PBEsol run on rhombohedral GaAlAs2 (R3m), cell parameters taken from GaAlP2 finished: G_VRH = 34.19 GPa, modulus of elasticity (Hill average) = 92.82 GPa, stiffness matrix element C11 = 165.6 GPa, stiffness matrix element C12 = 82.71 GPa, stiffness matrix element C13 = 70.43 GPa, stiffness matrix element C33 = 200.4 GPa
GFN1-xTB (tight binding) run on rhombohedral In7P2As5 (R3m) finished: G_VRH = 16.22 GPa, modulus of elasticity (Hill average) = 44.42 GPa, stiffness matrix element C11 = 82.17 GPa, stiffness matrix element C12 = 45.63 GPa, stiffness matrix element C13 = 41.34 GPa, stiffness matrix element C33 = 88.14 GPa